{"formula": "Li3PaNp2Te6", "sg": "No. 12", "xc": "r2SCAN+rVV10", "per-atom electron population of the occupied Te(5s) states": 1.7, "centroid of the occupied Te 5s PDOS (E_F = 0) [eV]": -11.73, "per-atom electron population of the occupied Te(5p) states": 4.6, "centroid of the occupied Te 5p PDOS (E_F = 0) [eV]": -3.38}
{"formula": "C12H8Br2CoN4", "sg": "No. 58", "xc": "r2SCAN+rVV10", "per-atom electron population of the occupied Co(3d) states": 7.3, "centre of gravity of the occupied Co 3d states with respect to the top of the valence band [eV]": -2.02, "per-atom electron population of the occupied C(2p) states": 2.6, "centre of gravity of the occupied C 2p states with respect to the top of the valence band [eV]": -5.76, "per-atom electron population of the occupied N(2p) states": 3.4, "centre of gravity of the occupied N 2p states with respect to the top of the valence band [eV]": -4.38}
{"formula": "CaAgGa2", "sg": "No. 63", "xc": "DFT (r2SCAN)", "per-atom electron population of the occupied Ag(4d) states": 9.7, "centroid of the occupied Ag 4d PDOS (E_F = 0) [eV]": -5.28, "per-atom electron population of the occupied Ga(4s) states": 1.3, "centroid of the occupied Ga 4s PDOS (E_F = 0) [eV]": -6.35, "per-atom electron population of the occupied Ga(4p) states": 2.6, "centroid of the occupied Ga 4p PDOS (E_F = 0) [eV]": -2.63}
{"formula": "Y2Rh2Ir3B4", "sg": "No. 69", "xc": "DFT (r2SCAN)", "per-atom electron population of the occupied B(2p) states": 2.5, "centroid of the occupied B 2p PDOS (E_F = 0) [eV]": -4.86}
{"formula": "K3BS3O12", "sg": "No. 73", "xc": "DFT (r2SCAN)", "per-atom electron population of the occupied O(2p) states": 4.8, "centre of gravity of the occupied O 2p states with respect to the top of the valence band [eV]": -3.11}
{"formula": "C13H15BrF4N2", "sg": "No. 9", "xc": "r2SCAN+rVV10", "per-atom electron population of the occupied Br(4p) states": 5.7, "centre of gravity of the occupied Br 4p states with respect to the top of the valence band [eV]": -0.19, "per-atom electron population of the occupied F(2p) states": 5.2, "centre of gravity of the occupied F 2p states with respect to the top of the valence band [eV]": -6.72}
{"formula": "Tl4Mo5O17", "sg": "P-1", "xc": "DFT (r2SCAN)", "per-atom electron population of the occupied O(2p) states": 4.7, "centre of gravity of the occupied O 2p states with respect to the top of the valence band [eV]": -2.73}
{"formula": "La2ScIn2", "sg": "C2/m", "xc": "DFT (r2SCAN)", "per-atom electron population of the occupied In(5s) states": 1.2, "centroid of the occupied In 5s PDOS (E_F = 0) [eV]": -5.28, "per-atom electron population of the occupied In(5p) states": 2.5, "centroid of the occupied In 5p PDOS (E_F = 0) [eV]": -1.18}
{"formula": "Ca3Ni2Ge8", "sg": "Cmmm", "xc": "DFT (r2SCAN)", "per-atom electron population of the occupied Ni(3d) states": 8.9, "centroid of the occupied Ni 3d PDOS (E_F = 0) [eV]": -2.31, "per-atom electron population of the occupied Ge(4s) states": 1.5, "centroid of the occupied Ge 4s PDOS (E_F = 0) [eV]": -8.62, "per-atom electron population of the occupied Ge(4p) states": 3.0, "centroid of the occupied Ge 4p PDOS (E_F = 0) [eV]": -3.60}
{"formula": "TiRu6Ga5", "sg": "No. 65", "xc": "DFT (r2SCAN)", "per-atom electron population of the occupied Ga(4p) states": 2.1, "centroid of the occupied Ga 4p PDOS (E_F = 0) [eV]": -3.76}
{"formula": "La5Au3", "sg": "No. 193", "xc": "DFT (r2SCAN)", "per-atom electron population of the occupied La(5d) states": 2.3, "centroid of the occupied La 5d PDOS (E_F = 0) [eV]": -1.65, "per-atom electron population of the occupied La(4f) states": 0.1, "centroid of the occupied La 4f PDOS (E_F = 0) [eV]": -1.72, "per-atom electron population of the occupied Au(5d) states": 9.5, "centroid of the occupied Au 5d PDOS (E_F = 0) [eV]": -5.05}
{"formula": "Fr2SbF8", "sg": "No. 12", "xc": "DFT (r2SCAN)", "per-atom electron population of the occupied Sb(5s) states": 0.6, "centre of gravity of the occupied Sb 5s states with respect to the top of the valence band [eV]": -8.18, "per-atom electron population of the occupied Sb(5p) states": 0.8, "centre of gravity of the occupied Sb 5p states with respect to the top of the valence band [eV]": -4.98, "per-atom electron population of the occupied F(2p) states": 5.6, "centre of gravity of the occupied F 2p states with respect to the top of the valence band [eV]": -2.51}
{"formula": "Tl3U2PuSe6", "sg": "C2/m", "xc": "r2SCAN+rVV10", "per-atom electron population of the occupied Tl(6s) states": 1.9, "centre of gravity of the occupied Tl 6s states with respect to the top of the valence band [eV]": -5.60, "per-atom electron population of the occupied Tl(6p) states": 0.9, "per-atom electron population of the occupied U(6d) states": 2.1, "per-atom electron population of the occupied U(5f) states": 3.1, "centre of gravity of the occupied U 5f states with respect to the top of the valence band [eV]": -0.57}
{"formula": "Ba2Zn3Al4Si", "sg": "No. 115", "xc": "DFT (r2SCAN)", "per-atom electron population of the occupied Si(3p) states": 3.2, "centroid of the occupied Si 3p PDOS (E_F = 0) [eV]": -3.20}
{"formula": "La5Ni2Sb", "sg": "No. 140", "xc": "DFT (r2SCAN)", "per-atom electron population of the occupied La(5d) states": 2.3, "centroid of the occupied La 5d PDOS (E_F = 0) [eV]": -1.70, "per-atom electron population of the occupied La(4f) states": 0.2, "centroid of the occupied La 4f PDOS (E_F = 0) [eV]": -1.38, "per-atom electron population of the occupied Ni(3d) states": 8.8, "centroid of the occupied Ni 3d PDOS (E_F = 0) [eV]": -1.93}
{"formula": "Ca2CoPt4Ge3", "sg": "No. 115", "xc": "DFT (r2SCAN)", "per-atom electron population of the occupied Ge(4p) states": 3.1, "centroid of the occupied Ge 4p PDOS (E_F = 0) [eV]": -3.97}